Simulation summary

crystal; case; theory; remark; result
a rearranged form of bare monoclinic ZrO2(001), after adsorbing 11.2 HF per nm²; 1.07 nm² cell; r²SCAN+rVV10; "a rebuilt layer, which a real surface needn't reach; from a provisional projection"; "mean ICOHP per F–Zr bond, added F with 2 Zr neighbours -3.66 eV; mean BO(F–Zr) by ICOBI, added F bonded to 2 Zr 0.38"
F-covered ZrN(100) at a coverage of 1.2 F atoms/nm², starting from the clean surface; 0.84 nm² surface cell; r²SCAN+rVV10; from a provisional projection; "mean ICOHP per F–Zr bond, added F with 1 Zr neighbours -6.12 eV; mean BO(F–Zr) by ICOBI, added F bonded to 1 Zr 0.74"